Simulation summary

1. zincblende AlAs, S_As defect, in its lowest form at each charge: DFT-HSE06 (remark: not checked against measurements) relaxation volume (charge +1, Fermi level at the valence band top) -5.7 Å³, relaxation volume (charge +1, Fermi level at the conduction band bottom) -9.1 Å³, slope of the formation energy with tensile biaxial strain in the (001) plane (charge +1, Fermi level at the valence band top) 28 meV/%, slope of the formation energy with tensile strain under uniaxial stress along [110] (charge +1, Fermi level at the valence band top) 14 meV/%
2. bare Ir(111), ordered monolayer of the phosphonic acid C11H26NO3P (R-PO(OH)2 → RPO3H* + ½ H2, R = 11-aminoundecyl), 3.93 molecules per nm², 1 per cell: r2SCAN+rVV10 on rev-vdW-DF2 geometries (remark: not checked against measurements) work function of the uncoated surface 5.63 eV
3. bare Ti(0001), surface Ti atom (bonded to 9 Ti, and to O of the adsorbate; 0.1 Å above the adsorbate-free surface's top heavy atom; one of 2 alike) beside reacted MeOH (split into CH3O (on Ti) and H (on Ti)), coverage 0.84 per nm²: r2SCAN ΔSCF on r2SCAN+rVV10 geometries (remark: its lab check passed, but had no case like this; other products may be lower) core-level Ti 2p3/2 binding energy (from the Fermi level, calibrated to one measured line) 453.79 eV, core-level Ti 2p3/2 binding-energy shift (relative to the substrate's own line) 0.06 eV, initial-state part of the Ti 2p3/2 shift (relative to the substrate's own line) 0.24 eV, final-state (screening) part of the Ti 2p3/2 shift (relative to the substrate's own line) -0.18 eV
4. amorphous indium gallium zinc oxide with an atomic ratio of In:Ga:Zn = 3:1:1, In atom (bonded to 6 O at 2.11 to 2.36 Å), defect-free, quenched sample 5: HSE06 on r2SCAN geometries (remark: such values missed their lab check, which had only other elements; a learned potential made the glass; the sign means little, as η is near 1) quadrupole coupling C_Q of ¹¹⁵In 166 MHz
5. amorphous Ga-Zn oxide (Ga:Zn = 1:1), O atom (neighbours Ga at 1.81 Å (which has 4 O), Zn at 1.90 Å (4 O), Zn at 1.99 Å (4 O)), defect-free, quenched sample 6: HSE06 ΔSCF on r2SCAN geometries (remark: not checked against measurements; a learned potential made the glass) core-level O 1s binding-energy shift (relative to its element's mean in the defect-free film) -0.14 eV
6. C (space group Fd-3m), C_i–S_C, charge +1, spin 1/2, about C1 symmetry, nucleus: S with 5 C at 1.65 to 1.78 Å, part of the defect, 2.79 Å from the atom with the most spin: DD-PBE0 on HSE06 geometries quadrupole coupling eQVzz/h of ³³S 6.09 MHz, net spin on the atom (in its Voronoi cell) 0.013 electrons
7. TiC (space group Fm-3m), Bi migration by the vacancy mechanism, on Ti's site, paired with a vacancy of Ti: DFT-r2SCAN (remark: not checked against measurements; a lower path may be missing; activation energies built on it missed their lab check) migration barrier (in all three dimensions) 5.63 eV, top of the highest hop in which the guest moves (above the lowest guest-vacancy pair) 5.63 eV
8. nitrogen vacancy near the Si2N2O/Si(001) interface, 4.3 Å into the amorphous Si2N2O from interface 1, at a site bonded to 3 Si: DFT-HSE06 (remark: one site in one model; this method missed its lab check) transition level above valence band of amorphous Si2N2O (0/-1) 2.70 eV, transition level below conduction band of amorphous Si2N2O (0/-1) 2.31 eV
9. bixbyite In2O3 (space group Ia-3), Se on O's site, net spin 0 μB at charge +6 and 1 μB at charge +5: HISS (remark: it has rearranged away from the named sites; one charge is never the lowest (negative U); an unsure charge correction; one vibration describes it poorly; the host also self-traps holes; from an extrapolated curve; such barriers missed their lab check, and real ones can be far lower) Marcus capture barrier (hole capture at charge +5) 0.10 eV
10. Mn at the coincidence boundary between Rh (111) and TiN (001), one solute atom per 1.00 nm², matched at 16:11 surface cells, rotated by 4.3°, TiN strained by 2.4% and -0.8%: DFT-r2SCAN (remark: not checked against measurements; an idealized interface, with no sites tried inside the TiN; the host has moments that may be an artifact) free-surface segregation energy from a substitutional site in bulk Rh (negative if bound) (solute on the TiN fracture surface) 2.75 eV
11. unsupported 8-cation-layer (110) slab cleaved from ferroelectric o-ZrO2 (Pca21), polar axis c, with 1 × (3 O replaced by 2 N) on each face per 37 Å² cell: one-shot HSE06 on r2SCAN+rVV10 orbitals and geometries (remark: not checked against measurements) change in ionisation energy from the bare film (from the bulk band edge, mean of both faces) -0.54 eV
12. aqueous reaction in which a water molecule, assisted by H3PO4, cleaves the Si-H bond of SiF3-H, 3 further explicit waters, etchant at 1 mol/L, associative path: ωB97M-V/SMD//B3LYP-D4 (remark: this method missed its lab check) Gibbs energy of the reactant complex relative to the separated reactants (25 °C) 29.3 kJ/mol, Gibbs energy of the first transition state relative to the separated reactants (Si-O forms and H transfer, 25 °C) 54.6 kJ/mol, Gibbs energy of the intermediate relative to the separated reactants (adduct, 25 °C) 12.1 kJ/mol, Gibbs energy of the second transition state relative to the separated reactants (Si-H breaks and H transfer, 25 °C) 72.8 kJ/mol, Gibbs energy of the product complex relative to the separated reactants (25 °C) -62.1 kJ/mol
13. zincblende CdTe, O_i migration, path: the lowest for long-range travel, charge 0: DFT-r2SCAN (remark: a rival form or path lies close; not checked against measurements) migration barrier at a hydrostatic volume change of -1.5% 0.904 eV, migration barrier at a hydrostatic volume change of +1.5% 0.931 eV, migration barrier at -2% biaxial strain in the (001) plane in the most favourable orientation 0.854 eV, migration barrier at +2% biaxial strain in the (001) plane in the most favourable orientation 0.919 eV, migration barrier at -1% strain under uniaxial stress along [110] in the most favourable orientation 0.904 eV, migration barrier at +1% strain under uniaxial stress along [110] in the most favourable orientation 0.931 eV
14. Al substituting for Zr in a stack of amorphous ZrO2 sandwiched between TiN(001) electrodes, with 5.2 nm⁻² of excess O, 2.5 Å from the electrode's outer plane at interface 1, at a site bonded to 1 N + 6 O, 8.6×10¹³ per cm²: DFT-r2SCAN (remark: one site in one model) number of Bader electrons that the electrode gains from the defect -0.37, length of the Al atom's shortest bond, to O 1.760 Å, Bader charge of the Al atom 2.58 e
15. *CHCHN decomposition to *HCN + *CH over the Ni/Si-terminated (010) facet of NiSi (lattice constants b < a < c): optB88-vdW//rev-vdW-DF2 (remark: not checked against measurements) reaction energy (each species adsorbed separately) 0.20 eV
16. encounter complex in the gas-phase protolytic reaction of Al(C2H5)3 with CH3CH2OH yielding Al(CH3CH2O)(C2H5)2 and C2H6, singlet: ωB97X-D3(BJ) Al-C distance (bond that the reaction breaks) 1.99 Å, Al-C Mayer bond order (bond that the reaction breaks) 0.98, H-O distance (bond that the reaction breaks) 0.97 Å, H-O Mayer bond order (bond that the reaction breaks) 0.92, Al-O distance (bond that the reaction forms) 2.00 Å, Al-O Mayer bond order (bond that the reaction forms) 0.44